Compound, Symmetry, System, Functional, Remark, Result, experiment
Ti2N2O, Cmc21, "(010) surface, 9.1 Å film", MACE-MPA-0 (machine-learned potential), -, surface energy per unit area 1.22 J m-2, -
SnSi9, R3m, "Sb substituting for Sn, 1 in 4", rev-vdW-DF2, doubtful: it includes the strain energy of another functional's geometry, substitution energy E_sub 0.48 eV, -
InAlO3, C2/m, -, MACE-MPA-0 (machine-learned potential), -, ω_max(Γ) of the simulation cell 741.1 cm-1, -
orthorhombic NiGe, Pnma, "(100) surface, 10.6 Å film", GGA-PBEsol, -, workfunction 4.69 eV, -
Na2WO4, Fd-3m, -, GGA-PBE, -, formation enthalpy -2.16 eV/atom, "formation enthalpy -370.2 kcal/mol, or -2.293 eV/atom (298 K)"
NbMoSe4, Pmmn, "sheet, 1L", PBE+D3(BJ), -, mean nearest-neighbor separation 2.553 Å; out-of-plane distance between the outermost atoms 3.387 Å; unit-cell edge length a 3.365 Å; b-axis lattice constant 5.828 Å, -
Hg4ZnSeTe4, R3m, "(11-20) surface, 9.0 Å film", r2SCAN meta-GGA, -, calculated electronic band gap 1.03 eV, -
ordered AlP0.5Sb0.5, Cm, "(010)-oriented surface, t_film = 8.3 Å", GGA-PBE, -, surface energy per unit area 0.60 J m-2, -